1. clean Ir(111), surface Ir atom (bonded to 9 Ir, and to O of the adsorbate; level with the adsorbate-free surface's top heavy atom) beside intact adsorbed H2O, θ = 0.98 nm⁻²: PBEsol ΔSCF on r2SCAN+rVV10 geometries Ir 4f7/2 binding energy (referenced to the Fermi level, calibrated to one measured line) 60.64 eV, Ir 4f7/2 BE shift from the substrate signal -0.17 eV